Task: estimate the DFT (PBEsol) result for orthorhombic Ni$_{2}$Si (001) (3.5-Å-thick slab).
Answer: surface energy 2.27 J/m^2